Calculated properties

When a (010)-oriented film of Sc3As2S (thickness of about 8 Å, with substitution of the outermost Sc by Ga) is calculated with GGA-PBEsol, the avg. NN distance r_NN is 2.613 Å, the thickness excluding van der Waals radii is 5.654 Å and the separation between a replacement atom and the closest atom in the rest of the thin film is 2.575 Å.